DFT (PBEsol) predicts that Zn3Sb2S2Cl8 (C2/m, #12) has a density of 3.756 g/cm³, a mean distance to the nearest neighbour of 2.460 Å, a lattice constant a of 12.11 Å, a lattice constant b of 7.211 Å, a lattice constant c of 8.851 Å and a β of the conventional cell of 115.7 °. DFT (PBEsol) predicts that AgCrF3 (I4/mcm, #140) has a density of 5.649 g/cm³, a mean distance to the nearest neighbour of 2.133 Å, a lattice constant a of 5.602 Å, a lattice constant c of 8.124 Å and a mean distance from the Ag site to its 12 nearest neighbours of 2.836 Å. DFT (PBEsol) gives CuAl4 (Ccce, #68) a density of 3.445 g/cm³, a mean distance to the nearest neighbour of 2.442 Å, a lattice constant b of 10.86 Å and a mean distance from the Cu site to its 8 nearest neighbours of 2.464 Å. DFT (r2SCAN) gives K2SeOF4 (Cmcm) a density of 3.204 g/cm³, a mean distance to the nearest neighbour of 2.080 Å, a lattice constant a of 6.033 Å, a lattice constant b of 13.20 Å, a lattice constant c of 6.487 Å and a mean distance from the Se site to its first shell of neighbours of 1.616 Å. DFT (PBE) gives NiMn (R-3m, #166) a density of 8.721 g/cm³, a mean distance to the nearest neighbour of 2.465 Å, a lattice constant a of 2.465 Å, a lattice constant c of 12.33 Å and a mean distance from the Mn site to its 12 nearest neighbours of 2.483 Å. DFT (PBEsol) predicts that NaLiGa2Te4 (P-42c, #112) has a density of 4.506 g/cm³, a mean distance to the nearest neighbour of 2.688 Å, a lattice constant a of 6.676 Å and a lattice constant c of 11.24 Å. DFT (PBEsol) predicts that PbGe (F-43m, #216) has a density of 7.397 g/cm³, a mean distance to the nearest neighbour of 2.732 Å, a lattice constant a of 6.310 Å and a mean distance from the Pb site to its 4 nearest neighbours of 2.732 Å. PBE+D3(BJ) gives InB7N8 (Cm, #8) a density of 2.774 g/cm³, a mean distance to the nearest neighbour of 1.493 Å, a lattice constant a of 16.90 Å, a lattice constant b of 2.539 Å, a lattice constant c of 8.718 Å and a β of the conventional cell of 104.4 °.